DFT results

r²SCAN predicts that Pd at the coincidence interface of Ru(0001) with O-terminated α-quartz SiO2(0001) (substituting on the most open Ru site, one solute atom per 0.82 nm², matched at 13:4 surface cells, rotated by 13.9°, SiO2 strained by -0.9% and -0.9%) (remark: not checked against measurements; an idealized interface, with no sites tried inside the SiO2) has an impurity segregation energy with respect to the substitutional position in bulk Ru (negative = attractive) of -0.82 eV. PBEsol on r2SCAN geometries gives Ga on W's site in WC in P-6m2 (remark: not checked against measurements) a solution energy of Ga relative to bulk Ga and bulk W of 4.79 eV. LDA gives perovskite BaTiO3:La,Al (3 La_Ba + 3 Al_Ti per 8 f.u.) (solid solution modeled by a single SQS, zero applied stress, Cm space group, a ≤ b ≤ c in pseudocubic notation) (remark: not checked against measurements; includes local shifts around the defects) an average polar displacement of Ti along a of 0.005 Å, a b component of the average Ti polar displacement of 0.002 Å and an average polar shift of Ti in the c direction of 0.002 Å. DD-PBE0 on HSE06 geometries gives B on Si's site next to interstitial Na in alpha-quartz SiO2 in P3221 (charge -1, spin 1/2, about C1 symmetry, nucleus: B with 4 O at 1.44 to 1.51 Å, part of the defect, 5.3 Å from the atom with the most spin) (remark: this charge is never the stable one) an a_iso(¹¹B) of 0.02 MHz, an axial part b of the boron-11 hyperfine tensor (where A∥ = a + 2b) of 0.15 MHz, a boron-11 quadrupole coupling constant (QCC) of -0.73 MHz and a net spin within the atom's Voronoi cell of 0.000 electrons. HSE06 ΔSCF predicts that a Si atom (bonded to 2 O at 1.63 to 1.64 Å and 2 Si at 2.32 to 2.36 Å; 5.8 Å from the defect's centre; 0.5 Å into the Si from the Si/SiO2 interface at the channel's upper face) at interstitial H (charge -1; 2.8 Å into the amorphous SiO2 from the Si/SiO2 interface at the channel's upper face) in a stack of (001) silicon with ZrO2 over an interlayer of SiO2 (remark: atoms' shifts narrowly missed their lab check; one small model of the interface; atoms move off their sites; the frozen core made Si's shifts 12% too large in test molecules) has a Si 2p binding energy shift with respect to the same atom without the defect of -0.06 eV. r²SCAN gives Er on Ta's site in Aurivillius-phase SrBi2Ta2O9 in Cmc21 a r_min(Er–O), charge state q = 0 of 2.12 Å, a displacement of Er from the lattice site in charge state 0 of 0.21 Å, a r_min(Er–O), charge state q = -2 of 2.12 Å and a displacement of Er from the lattice site in charge state -2 of 0.09 Å. GGA-PBEsol predicts that F diffusion along the Ir Σ5(001) twist GB (fcc) (remark: the same calculation in r2SCAN missed its lab check) has an energy of the segregated solute minus that at its most stable site in bulk Ir of -1.49 eV. r²SCAN gives W substituting for Ni at the coincidence interface of NiAl(110) with bcc Ta(110) (one solute atom per 0.70 nm², matched at 2:3 surface cells, rotated by 0°, Ta strained by 0.1% and 0.1%) (remark: this method missed its lab check; an idealized interface, with no sites tried inside the Ta; the conductor would break within itself first) a Rice-Wang change in work of separation per solute atom, solute on the NiAl fracture surface (negative if embrittling) of 0.76 eV and an areal change in work of separation caused by the solute (negative if embrittling), solute on the NiAl fracture surface of 0.18 J m⁻². RPBE//r2SCAN+rVV10 predicts that initially bare monoclinic WO3(001), after replacing 3.7 O per nm² by S (1.08 nm² cell) has a ΔE_vac vs. the unmodified surface (referenced to the potential deep in the slab) of -0.67 eV. r2SCAN+rVV10 predicts that a gain peak (mostly the symmetric C-H stretch of CH3 bonded to Al) in the infrared difference spectrum (after less before, reacting groups only, field normal to the surface, 20 cm-1 line width) of the step AlMe2(OiPr) → AlMe(OiPr)* + Me* on adsorbate-free Ru(0001) (cell area 1.0 nm²) (remark: not checked against measurements; the product may have lower forms) has a height-matched single-line IR intensity gained per simulation cell of 5.7 km/mol. r²SCAN predicts that an In atom (bonded to 6 O; 3.58 Å from the defect) at an O vacancy (charge +2; the missing O was bonded to 3 In and 1 Ga; nearest metals Ga at 2.3 Å, In at 2.6 Å, In at 2.6 Å, In at 2.6 Å and Zn at 2.7 Å) in amorphous In-Ga-Zn oxide (In:Ga:Zn = 4:1:1) (remark: not checked against measurements; a learned potential made the glass; without the cell's charged background, about 0.2 eV higher per unit of positive charge; with the core hole its sign may differ) has an In 1s binding energy shift in the initial-state approximation, relative to the In mean in the pristine film of 0.00 eV and an initial-state In 1s core-level binding energy shift relative to the same atom in the defect-free structure of 0.34 eV. r2SCAN+rVV10//rev-vdW-DF2 gives chlorine loss from adsorbed SiClCH2CHCH2 (SiClCH2CHCH2* → SiCH2CHCH2* + Cl*) on the Ni/Si-terminated NiSi(010) slab with bulk axes b < a < c (remark: not checked against measurements) a ΔE_rxn (species adsorbed separately) of 0.01 eV.